Within r2SCAN+rVV10//rev-vdW-DF2, AlH2I on η2-CuAl(001), Al/Cu termination, axes chosen so that b < c < a (remark: the same calculation in rev-vdW-DF2 missed its lab check on binding energies) is found to have a ΔG_ads (harmonic approximation, 200 °C, 10 Pa) of -1.11 eV, a ΔG_ads (harmonic approximation, 300 °C, 10 Pa) of -0.84 eV and a ΔG_ads (harmonic approximation, 400 °C, 10 Pa) of -0.58 eV.